Calculated properties

Pt2CuAl in P4mm
functional: BLYP
volume per atom: 16 Å3/atom